Computed values

Within PBEsol, Ga2SeS2 (space group Imm2) (remark: doubtful) is found to have an average ε∞ of 7.032 and a n_avg (long-wavelength limit, mean over directions) of 2.652.